| crystal | case | theory | remark | standard electrode potential vs SHE [V] |
|---|---|---|---|---|
| aqueous half-reaction [Ir(NH3)4(H2O)2]⁴⁺ + e⁻ ⇌ [Ir(NH3)4(H2O)2]³⁺ | - | PBE0-D3(BJ)/SMD//B3LYP-D4 with 12 explicit outer waters | the method's mean absolute error on like measurements is 0.19 V | 3.21 |
| aqueous half-reaction [Au(C2O4)(H2O)2]⁺ + 2 e⁻ ⇌ [Au(C2O4)(H2O)]⁻ + H2O | ligand, in any protonation state: oxalate | LC-ωPBE-D3(BJ)/SMD//B3LYP-D4 with no outer waters and a literature proton hydration energy | the same calculation in ωB97M-V/SMD missed its lab check; the method's mean absolute error on like measurements is 0.44 V | 1.32 |